Sb₄Te₃ (R3̄m) (-1.5% [112̄0] uniaxial strain) was studied in LDA+SOC, where its strain energy equals 1.050 meV atom⁻¹ and its uniaxial stress σ (positive in tension) equals -0.725 GPa.
ordered Sn₀.₃₇₅Ge₀.₆₂₅S (Cm) (Cm-type order, 25% pairs of dissimilar atoms) was studied in MACE-MPA-0 (machine-learned potential), where its E_form equals -0.28 eV atom⁻¹.
Within PBEsol+DMFT, calcium cobalt nickel germanide (CaCoNiGe₂) (I4̄m2) ((001) biaxial strain, ε = -2%) is found to have a largest lasting magnetic moment of any d shell in the paramagnetic regime of 0.311 Bohr magnetons, a highest instantaneous on-site magnetic moment of the d electrons of 1.412 Bohr magnetons and a quasiparticle mass enhancement of 1.381.
Within HSE06, Al₄N₂AsSb (Pmm2) is found to have an E_form of -0.48 eV atom⁻¹.
Within optB88-vdW, intermetallic CoSn₂ (I4/mcm) (-1.5% [001] uniaxial strain) is found to have a DOS within ~0.2 eV of EF of 0.562 states/eV per atom, a strain energy of 1.661 meV atom⁻¹ and a uniaxial stress σ (positive in tension) of -2.148 GPa.
Pb₂Zn₂S₃Se (R3m) was studied in MACE-MPA-0+D3(BJ) (machine-learned potential), where its bulk modulus B0 equals 72 GPa.
Within PBEsol, TaCo6Ti5 (Cmmm) is found to have a longest Ti bond length in the first coordination shell of 2.587 angstrom.
Within r2SCAN+D3(BJ), C₄H₉NO₂Se (P1̄) (remark: doubtful) is found to have an electron effective mass m* of 2.10 m₀.
Within DSH, C₄H₁₁NO₂S (Pmn2₁) is found to have a computed smallest direct gap of 10.59 eV.
sodium titanium nitride (Na₂TiN₂) (P3̄m1) was studied in RPA@r2SCAN, where its E_form equals -0.62 eV atom⁻¹.
Within GW (G₀W₀@HSE06), Li₂NaTaSe₂S₂ (Fmm2) is found to have a computed bandgap of 4.18 eV.
Within PET-MAD-S 1.6 (machine-learned potential), Zn₅HgSSe₅ (R3) (remark: without LO-TO splitting) is found to have an ω_max(Γ) of 267 cm-1.
K₂HfBr₅I (I4mm) (same cell size and shape as Tl₂HfBr₅I) was studied in rev-vdW-DF2, where its photon energy at which the absorption coefficient reaches 10 μm⁻¹ equals 2.916 eV, its spectral reflectance at 589 nm equals 15.26 %, its n(589 nm) equals 2.282, its 589 nm extinction coefficient equals 0.000, its n(193 nm) equals 2.374 and its 193 nm extinction coefficient equals 0.810.
Within r2SCAN, barium cobalt nickel oxide (BaCoNi₃O₈) (R3̄m) (same cell size and shape as CaCoNi₃O₈) is found to have a DOS within ~0.4 eV of EF of 0.373 states/eV per atom, a DOS spin polarization near EF of 92.62 % and a maximum local spin moment of 0.388 Bohr magnetons.
Within r2SCAN, tantalum nitride (Ta₃N₅) (Cmcm) (+3% strain along [001], no Poisson relaxation) is found to have an electron effective mass m* of 0.44 m₀.
Within LDA, vanadium molybdenum silicide (V₃Mo₃Si₂) (R32) (shear strain of +5.4% between the [11̄00] and [0001] directions) is found to have a DOS within ~0.2 eV of EF of 0.417 states/eV per atom.